DFT results

When the Si–F bond-breaking reaction in the aqueous acid hydrolysis of Si(OH)3-F by H3O⁺ (2 further explicit waters, etchant at 1 mol/L, associative path) is calculated with ωB97M-V/SMD//B3LYP-D4 (remark: this method missed its lab check; probably too high, as the hydronium must stay beside the bond), the gas-phase electronic energy term in the Gibbs free energy barrier ΔG‡ at 25 °C is -8.7 kJ/mol, the continuum solvation correction ΔΔG_solv to the free-energy barrier at 25 °C is 54.8 kJ/mol, the zero-point vibrational energy (ZPVE) contribution to the Gibbs energy of activation at 25 °C is -3.6 kJ/mol, the thermal enthalpy contribution to ΔG‡ at 25 °C is 0.2 kJ/mol and the activation entropy term −TΔS‡ at 25 °C is 45.0 kJ/mol.
We ran ωB97M-V/SMD//B3LYP-D4 on the aqueous cleavage of the Sc-N bond of ScCl2(H2O)-NHSc(OH)2(H2O) (a cluster model of ScN) by H2O2 (keeping its O-O bond) (3 further explicit waters, etchant at 1 mol/L, a path on which the metal first binds the new group) (remark: this method missed its lab check; rough, as its top isn't a saddle; the metal has fewer neighbors than in many solids, so may react far more easily than its film; the metal may hold too few waters; ωB97M-V's barriers on metals are below measured ones; forms with a further bridge, which can be much lower, were left out) and found that its gas-phase electronic energy term in the Gibbs free energy barrier ΔG‡ at 25 °C is 189.0 kJ/mol, its continuum solvation correction ΔΔG_solv to the free-energy barrier at 25 °C is -112.0 kJ/mol, its zero-point vibrational energy (ZPVE) contribution to the Gibbs energy of activation at 25 °C is -11.6 kJ/mol, its thermal enthalpy contribution to ΔG‡ at 25 °C is 1.2 kJ/mol and its activation entropy term −TΔS‡ at 25 °C is -6.1 kJ/mol.
We ran ωB97M-V/SMD//B3LYP-D4 on the aqueous oxidation of the Si-P bond of SiH2(OH)-PH2 (a cluster model of phosphorus-doped silicon) by H2O2 with NH3 (3 further explicit waters, etchant at 1 mol/L, its parts already together, multistep oxidation) (remark: this method missed its lab check) and found that its gas-phase electronic energy term in the Gibbs free energy barrier ΔG‡ at 25 °C is -8.5 kJ/mol, its continuum solvation correction ΔΔG_solv to the free-energy barrier at 25 °C is -1.9 kJ/mol, its zero-point vibrational energy (ZPVE) contribution to the Gibbs energy of activation at 25 °C is 10.5 kJ/mol, its thermal enthalpy contribution to ΔG‡ at 25 °C is -1.5 kJ/mol and its activation entropy term −TΔS‡ at 25 °C is 56.3 kJ/mol.
We ran ωB97M-V/SMD//B3LYP-D4 on the breaking of the Si-O bond in a cluster model of SiO2, SiF3-OSi(OH)3, on reaction with HF in the aqueous phase (4 further explicit waters, etchant at 1 mol/L, associative path) (remark: this method missed its lab check) and found that its gas-phase electronic energy term in the Gibbs free energy barrier ΔG‡ at 25 °C is 45.5 kJ/mol, its continuum solvation correction ΔΔG_solv to the free-energy barrier at 25 °C is -21.2 kJ/mol, its zero-point vibrational energy (ZPVE) contribution to the Gibbs energy of activation at 25 °C is -1.2 kJ/mol, its thermal enthalpy contribution to ΔG‡ at 25 °C is -2.1 kJ/mol and its activation entropy term −TΔS‡ at 25 °C is 4.4 kJ/mol.